## monoclinic Si$_{7}$C (No. 6), +1% isotropic strain within the (100) plane
r2SCAN results
distance from Si to its farthest first-shell neighbor: 2.458 Å
ε$_{zz}$ (z normal to the (100) plane): -0.263 %